Computed values

We ran DFT (PBEsol) on marcasite-type RuP2 (space group Pnnm) (remark: doubtful) and found that its hole conductivity effective mass (directional harmonic mean) is 0.255 mₑ.